Simulation summary

r2SCAN+rVV10 run on Sr3BSbN2 (space group Pnma) finished: mass density = 3.86 g/cm3, energy above the lowest-energy combination of other phases = 55 meV per atom, atomization energy per atom = 4.76 eV per atom